Q: What does GGA-PBE give for fcc elemental thallium (+3% shear strain between [001] and [110])?
A: The density of states N(E) averaged over approximately EF ± 0.2 eV is 0.533 states/eV per atom and the Fermi-surface average of vF is 11.66 10⁵ m/s.